LDA on r²SCAN+rVV10 geometries run on (010)-oriented 180° domain boundary in polar orthorhombic ZrO2, space group Pca2_1, at -1% equibiaxial strain across the polar axis, tetragonal pattern retained and polar layers in register (remark: not checked against measurements; may be far too low, as this method favours a form midway through the step) finished: barrier for the whole wall to move one step (with oxygen staying in its cation tetrahedron) = 86.8 mJ/m²